Q: What does r2SCAN give for Ba3ZrRu2O9 (space group P6_3/mmc)?
A: The energy of formation is -2.57 eV/atom.